DFT results

compound  method  remark  thermodynamic threshold energy at 0 K [eV]
the gas-phase ion-pair formation e⁻ + V(OMe)4 → V(OMe)3⁺ + OCH3⁻ + e⁻  ωB97M-V//ωB97X-D3(BJ)  not checked against measurements  8.64